Simulation summary

Formula  Space group  System  Theory  Remark  Result
L12 Ni3Fe  Pm-3m  Nb substituting for Fe, 1 in 8  DFT-PBEsol  -  density of states within about 0.4 eV of the Fermi level 0.863 states/eV per atom; spin polarisation near the Fermi level -49.21 %; net spin moment of the cell 33.09 μB; largest spin moment on one atom 2.953 μB
tetragonal CuCo5Ti2  #139  -  DFT-PBEsol  doubtful: the cell and its end members may not have kept one structure  energy of mixing from TiCu3 and TiCo3 in the Pm-3m structure -39.95 meV/atom
monoclinic Al2InSc4N7  #8  neutral scandium monovacancy (site 2 of 4), pure-element reservoirs, 42-atom supercell  r2SCAN-L  doubtful: it includes the strain energy of another functional's geometry  formation energy 8.70 eV
Ba5Ga2Bi5  C2/m  (110) surface, 13.4 Å film  HISS  -  calculated band gap 0.00 eV
monoclinic PbAuNaSe2  #13  -  DFT-HSE06  -  formation energy -0.65 eV/atom
rhombohedral Al4NiRh2  #166  -  TASK  -  density of states within about 0.2 eV of the Fermi level 0.246 states/eV per atom
spinel Ni2GeO4  -  oxygen-site phosphorus, on 1 of 32 sublattice sites  PBEsol+DMFT  -  largest lasting moment of a d shell in the paramagnet 1.880 μB; largest instantaneous moment of a d shell 1.913 μB
Mn4CoAl5  P4/mmm  -  DFT-r2SCAN  -  calculated band gap 0.00 eV
tetragonal Al5Co4Ti  #123  cobalt-site gallium (site 2 of 2), on 1 of 16 sublattice sites  r2SCAN+rVV10  -  density of states within about 0.4 eV of the Fermi level 0.529 states/eV per atom
hexagonal CuPt2  #194  (0001) surface plane, d_slab = 13.2 Å  PBEsol+SOC  doubtful: it includes the strain energy of another functional's geometry  surface energy 1.34 J/m2
monoclinic Mo3Ta4  #12  (100) surface plane, d_slab = 10.1 Å  DFT-r2SCAN  -  work function 4.13 eV
Ti2TeSe6  C2/m  sheet, 1 layer  HSE06+D3(BJ)  -  ionization energy 5.68 eV